Calculated properties

At the RPBE//rev-vdW-DF2 level, the reaction cyclo[C(CH(CH3)2)CHCHC(CH3)(O)CHCH]* → cymene* + O* on Ru(10-15) (cymene: p-cymene) shows an activation barrier from the adsorbed reactant of 0.20 eV.
According to rev-vdW-DF2, the elementary step HCO* → CH* + O* on β-Mo2N(001) (Mo/N termination) (remark: this method missed its lab check) has an activation barrier from the adsorbed reactant of 1.20 eV.
At the r²SCAN+rVV10//rev-vdW-DF2 level, dissociation of H from adsorbed AlH2(N(CH3)3), leaving AlH(N(CH3)3)* with H* also adsorbed, at Rh(111) (remark: the same calculation in rev-vdW-DF2 missed its lab check; the slab's lower magnetic state isn't used) shows an activation barrier from the adsorbed reactant of 0.06 eV.
According to rev-vdW-DF2, cyclo[C(CH2CH3)(SiCl)CHCHCHCH]* ⟶ cyclo[C(CH2CH3)(Si)CHCHCHCH]* + Cl* on CoSi2(111) with Si termination (remark: this method missed its lab check; the saddle has no imaginary mode on a rigid slab; a lower path, on which other bonds change too, may exist; the barrier may be too low, as DFT didn't follow the whole path) has an activation barrier from the adsorbed reactant of 0.92 eV.
According to r²SCAN+rVV10//rev-vdW-DF2, Ta(NH)F2_ads → Ta(HF)NF_ads on TaN(10-11) (ε phase, N surface termination) (remark: the same calculation in rev-vdW-DF2 missed its lab check) has an activation barrier from the adsorbed reactant of 2.28 eV.
According to optB88-vdW//rev-vdW-DF2, the reaction CH3CO* → CH3C* + O* on Mo(110) (remark: the same calculation in rev-vdW-DF2 missed its lab check) has an activation barrier from the adsorbed reactant of 0.21 eV.
According to optB88-vdW//rev-vdW-DF2, the CH3NC(CH3)NCH2* fragmentation step giving CH3CNCH3* + CH2N* on an Al3Sc(111) slab with an Al/Sc mixed termination (remark: the same calculation in rev-vdW-DF2 missed its lab check) has an activation barrier from the adsorbed reactant of 0.73 eV and an energy of the transition state relative to the gas-phase reactant of -2.40 eV.
According to r²SCAN+rVV10//rev-vdW-DF2, the reaction CH3NH2* → CH2NH2* + H* on Si-terminated TiSi(210) (axes b < c < a) (remark: the same calculation in rev-vdW-DF2 missed its lab check) has an activation barrier from the adsorbed reactant of 1.33 eV and an energy of the transition state relative to the gas-phase reactant of -0.14 eV.